hybrid DFT (HSE06) gives the (1 0 0) surface plane of CaLa4N4 (I4/m) (film thickness 8.2 Å) a computed band gap of 0.00 eV.
WC predicts that the (11-20) surface plane of Ag2Ca4GaZn (R-3m) (film thickness 10.3 Å) has a computed band gap of 0.00 eV.